Calculated properties

DFT-HSE06 run on YIrPtSi2 in P4/nmm, (100) slab, slab thickness = 10.2 Å finished: theoretical band gap = 0.00 eV
GAM run on Bi8Se5Cl in R-3m, distant dopant pair (remark: doubtful: it includes the strain energy of another functional's geometry) finished: interaction energy of the pair (negative for attraction) = 0.313 eV
DFT-PBEsol run on Pt3Cu4Al in R3m, (11-20) surface, 6.8 Å film finished: work function = 4.80 eV
DFT-r2SCAN run on beta-lead(IV) oxide finished: lattice constant a = 4.986 Å, lattice constant c = 3.404 Å; vs measured: a = 4.956, c = 3.388 Å (plattnerite (tetragonal, C4))
PET-MAD-S 1.6 (machine-learned potential) run on CdSn3Se4 in R-3m, Cd_{Sn}^{0} (site 2 of 2), relative to the pure elements, supercell of 32 atoms finished: defect formation energy = -0.39 eV
DFT-HSE06 run on Ta3Pt4, film, in (110) orientation,, ≈7-Å-thick layer finished: density of states within about 0.2 eV of the Fermi level = 0.468 states/eV per atom
DFT (LDA) run on BaAuGe2 in Cmcm, (001) slab, slab thickness = 11.2 Å finished: work function = 3.30 eV
DFT (LDA) run on Nb2GaC MAX phase in P63/mmc, Cl substituting for C, 1 in 8 (remark: doubtful: it includes the strain energy of another functional's geometry) finished: substitution energy = 3.24 eV